Calculated properties

## MnO2 (space group I4/m), at 600 K
r2SCAN+U results
lattice thermal conductivity κL of an individual 100 nm crystallite along the a axis: 7.5 W m-1 K-1
single-grain lattice thermal conductivity κl (b axis, 100 nm grain): 7.5 W m-1 K-1
lattice thermal conductivity along the c axis within a single 100 nm grain: 30 W m-1 K-1